Computed values

| Crystal | Symmetry | Method | Bulk modulus [GPa] |
|---|---|---|---|
| AgZnCl₃ | C2/c, No. 15 | r2SCAN+rVV10 | 33 |
| double perovskite Ca₂InOsO₆ | - | DFT-r2SCAN | 166 |
| YPd₅Al₂ | I4/mmm, No. 139 | DFT-r2SCAN | 148 |
| NiHf2N2 | I4/mmm | DFT-r2SCAN | 258 |
| TiAlGe | I4₁/amd, No. 141 | DFT-r2SCAN | 119 |
| AgAuS | P2₁/m, No. 11 | DFT-r2SCAN | 32 |
| CsBa2Bi2O7 | I4/mmm | DFT-r2SCAN | 96 |
| Sc₂ZrN₂ | Immm, No. 71 | DFT-r2SCAN | 163 |
| Ta₈Mo | I4/mmm, No. 139 | DFT-r2SCAN | 210 |
| Ti₃GaC₄ | Pm-3m, No. 221 | DFT-PBEsol | 241 |
| KLaI4 | P2/c | DFT-r2SCAN | 9 |
| Y3HgTe2 | Immm | r2SCAN+rVV10 | 65 |
| HfCuSi₂ | P4/nmm, No. 129 | DFT-r2SCAN | 143 |
| Ti₄BN₃ | Cmcm, No. 63 | DFT-r2SCAN | 267 |
| TiTc₂Sb | Fm-3m, No. 225 | r2SCAN+rVV10 | 233 |
| Sm₃Ga₂Sn₃ | Cmcm, No. 63 | DFT-r2SCAN | 68 |